Q: What does HSE06 + spin-orbit coupling give for In0.875Ga0.125P/InP on InP(110)?
A: The Ec(InP) - Ec(In0.875Ga0.125P) is 0.033 eV, the Ev(In0.875Ga0.125P) - Ev(InP) is 0.038 eV, the computed band gap Eg of In0.875Ga0.125P is 1.314 eV and the computed band gap Eg of InP is 1.384 eV.

Task: estimate the HSE06 + spin-orbit coupling result for the Ge0.375Si0.625/Ge heterojunction, strained to Si0.25Ge0.75 (110).
Answer: Ec(Ge) - Ec(Si0.625Ge0.375) 0.202 eV, Ev(Si0.625Ge0.375) - Ev(Ge) -0.495 eV, computed band gap Eg of Ge0.375Si0.625 0.939 eV and computed band gap Eg of Ge 0.646 eV

Q: What does a dielectric-dependent hybrid + spin-orbit coupling give for the LaLuO3/PbZrO3 heterojunction, strained to PbZrO3 (001) (remark: this method failed a lab check: barrier for electrons)?
A: The Ec(PbZrO3) - Ec(LaLuO3) is -2.719 eV.

Task: estimate the a dielectric-dependent hybrid + spin-orbit coupling result for the Ca0.5Ba0.5SnO3/PbZrO3 heterojunction, strained to Ca0.5Ba0.5SnO3 (001) (remark: this method failed a lab check: barrier for electrons).
Answer: Ec(PbZrO3) - Ec(Ba0.5Ca0.5SnO3) 0.911 eV

Q: What does HSE06 + spin-orbit coupling give for the GaP0.5625As0.4375/GaAs heterojunction, strained to GaAs (001)?
A: The Ec(GaAs) - Ec(GaAs0.4375P0.5625) is -0.255 eV, the Ev(GaAs0.4375P0.5625) - Ev(GaAs) is -0.152 eV, the computed band gap Eg of GaP0.5625As0.4375 is 1.711 eV and the computed band gap Eg of GaAs is 1.304 eV.

Task: estimate the HSE06 + spin-orbit coupling result for In0.125Ga0.875As/ZnS0.625Se0.125Te0.25 on GaAs(110) (remark: this method failed a lab check: barrier for electrons).
Answer: Ec(ZnS0.625Se0.125Te0.25) - Ec(In0.125Ga0.875As) 0.209 eV

Q: What does HSE06 + spin-orbit coupling give for the Ga0.8125Al0.1875N/Al0.8125In0.1875N heterojunction, strained to GaN (0001)?
A: The Ec(In0.1875Al0.8125N) - Ec(Al0.1875Ga0.8125N) is 0.085 eV, the computed band gap Eg of Ga0.8125Al0.1875N is 3.572 eV and the computed band gap Eg of Al0.8125In0.1875N is 3.668 eV.

Q: What does HSE06 + spin-orbit coupling give for MgS0.3125Se0.6875/CdS on InP(001)?
A: The Ec(CdS) - Ec(MgS0.3125Se0.6875) is -1.277 eV, the Ev(MgS0.3125Se0.6875) - Ev(CdS) is -0.284 eV, the computed band gap Eg of MgS0.3125Se0.6875 is 3.653 eV and the computed band gap Eg of CdS is 2.092 eV.

Task: estimate the HSE06 + spin-orbit coupling result for the Al0.375In0.625As/InP heterojunction, strained to InP (001).
Answer: Ec(InP) - Ec(In0.625Al0.375As) -0.047 eV, Ev(In0.625Al0.375As) - Ev(InP) 0.282 eV, computed band gap Eg of Al0.375In0.625As 1.149 eV and computed band gap Eg of InP 1.384 eV

Q: What does HSE06 + spin-orbit coupling give for the Ga0.25Al0.75N/AlN heterojunction, strained to AlN (10−10)?
A: The Ec(AlN) - Ec(Al0.75Ga0.25N) is 0.396 eV, the computed band gap Eg of Ga0.25Al0.75N is 4.989 eV and the computed band gap Eg of AlN is 5.635 eV.

Task: estimate the HSE06 + spin-orbit coupling result for the Mg0.3125Hg0.6875Se/Hg0.25Cd0.75S0.125Se0.875 heterojunction, strained to GaSb (001).
Answer: Ec(Hg0.25Cd0.75S0.125Se0.875) - Ec(Hg0.6875Mg0.3125Se) 0.175 eV, Ev(Hg0.6875Mg0.3125Se) - Ev(Hg0.25Cd0.75S0.125Se0.875) 0.088 eV, computed band gap Eg of Mg0.3125Hg0.6875Se 0.707 eV and computed band gap Eg of Hg0.25Cd0.75S0.125Se0.875 0.970 eV

Q: What does a dielectric-dependent hybrid + spin-orbit coupling give for the β-Ga1.5In0.5O3/β-In0.5Al0.5GaO3 heterojunction, strained to β-Ga1.5In0.5O3 (−201)?
A: The Ec(β-In0.5Al0.5GaO3) - Ec(β-Ga1.5In0.5O3) is 0.268 eV, the computed band gap Eg of β-Ga1.5In0.5O3 is 4.421 eV and the computed band gap Eg of β-In0.5Al0.5GaO3 is 4.595 eV.

Q: What does HSE06 + spin-orbit coupling give for the GaSb0.375As0.625/In0.25Al0.1875Ga0.5625As0.6875Sb0.3125 heterojunction, strained to InAs0.0625P0.9375 (001)?
A: The Ec(In0.25Al0.1875Ga0.5625As0.6875Sb0.3125) - Ec(GaAs0.625Sb0.375) is 0.037 eV, the Ev(GaAs0.625Sb0.375) - Ev(In0.25Al0.1875Ga0.5625As0.6875Sb0.3125) is 0.161 eV, the computed band gap Eg of GaSb0.375As0.625 is 0.612 eV and the computed band gap Eg of In0.25Al0.1875Ga0.5625As0.6875Sb0.3125 is 0.809 eV.

Q: What does HSE06 + spin-orbit coupling give for the Ge0.40625Si0.59375/Sn0.0625Si0.9375 heterojunction, strained to Si0.71875Ge0.28125 (001)?
A: The Ec(Si0.9375Sn0.0625) - Ec(Si0.59375Ge0.40625) is -0.179 eV, the Ev(Si0.59375Ge0.40625) - Ev(Si0.9375Sn0.0625) is 0.175 eV, the computed band gap Eg of Ge0.40625Si0.59375 is 0.967 eV and the computed band gap Eg of Sn0.0625Si0.9375 is 0.963 eV.

Task: estimate the HSE06 + spin-orbit coupling result for AlP0.75Sb0.25/Si0.125Ge0.875 on Ge(110) (remark: this method failed a lab check: barrier for electrons).
Answer: Ec(Si0.125Ge0.875) - Ec(AlP0.75Sb0.25) 0.198 eV

Task: estimate the HSE06 + spin-orbit coupling result for the Ge/Ge0.25Si0.75 heterojunction, strained to Ge0.25Si0.75 (001).
Answer: Ec(Si0.75Ge0.25) - Ec(Ge) -0.347 eV, Ev(Ge) - Ev(Si0.75Ge0.25) 0.784 eV, computed band gap Eg of Ge 0.583 eV and computed band gap Eg of Ge0.25Si0.75 1.020 eV